DFT results

rock-salt strontium monosulfide was studied in r2SCAN+D3(BJ), where its me* equals 0.42 m₀.
Within rev-vdW-DF2, PbGeZn2O4 [P4mm] (SL with (m, n) = (2, 2)) is found to have a me* of 0.65 m₀.
Within PBE, ScGaO3 [P63/mmc] is found to have a me* of 0.36 m₀.
TaNbO4F2 [P4/mmm] (1 + 1 superlattice) was studied in AM05 (remark: doubtful), where its me* equals 0.52 m₀.